DFT results

Q: What does r²SCAN give for Fe$_2$NbNi$_9$ (P4/mmm, no. 123)?
A: The avg. Bader charge (Nb) is 1.27 e, the avg. Bader charge (Fe) is 0.54 e and the avg. Bader charge (Ni) is -0.26 e.

Task: estimate the r2SCAN+rVV10 result for Br$_6$Ca$_2$Sn (R-3m, no. 166).
Answer: avg. Bader charge (Ca) 1.56 e, avg. Bader charge (Sn) 1.17 e and avg. Bader charge (Br) -0.72 e